Simulation summary

- Mg2BiN in R-3m: r2SCAN meta-GGA formation enthalpy -0.62 eV/atom
- rhombohedral CaIrF<sub>6</sub> (calcium iridium fluoride) in R-3, no. 148, (0001)-oriented surface: r2SCAN meta-GGA (remark: perhaps lowered by a distortion) surface energy γ 0.51 J/m2
- trigonal RbLiCrO<sub>4</sub> (rubidium lithium chromium oxide) in P31c, no. 159: r2SCAN meta-GGA G 15 GPa, Young's modulus E 39 GPa
- tetragonal AgInSnSe<sub>4</sub> (silver indium tin selenide) in I-4, no. 82: r2SCAN meta-GGA electronic part of the relative permittivity (ε<sub>el</sub>) 7.87
- rhombohedral RBBF in R32, no. 155: r2SCAN+rVV10 net magnetization 0.00 Bohr magnetons per atom
- tetragonal ordered Mg<sub>0.75</sub>Hg<sub>0.25</sub>Te in I-42m, no. 121: HSE06 hybrid DFT theoretical direct band gap 2.30 eV, theoretical SOC-corrected band gap 2.01 eV
- hexagonal Zr<sub>5</sub>GeSb<sub>3</sub> in P6<sub>3</sub>/mcm, no. 193: GGA-PBEsol net magnetization 0.00 Bohr magnetons per atom
- monoclinic sodium nickel oxide: r2SCANh theoretical direct band gap 1.93 eV, D<sub>calc</sub> 4.87 g cm⁻³, E<sub>compound</sub> − E<sub>competing</sub> phases -33 meV per atom; vs measured: density 4.72 g/cm³ (monoclinic low-temperature form)
- tetragonal CuBe<sub>2</sub>AlTe<sub>4</sub> (copper beryllium aluminum telluride) in I-42m, no. 121: phonons at Γ and the response to a field (r2SCAN+rVV10) static relative permittivity supplied to AMSET 9.2, effective POP energy 47 meV
- orthorhombic In<sub>2</sub>SiO<sub>5</sub> in Pnnm, no. 58: HSE06 hybrid DFT net magnetization 0.00 Bohr magnetons per atom
- anti-CdI2-type tantalum hemicarbide: r2SCAN, from the optical spectrum intraband plasma frequency 3.85 eV
- CrP2O6 in C2/c: r2SCAN+U V/N 11.9 Å^3/atom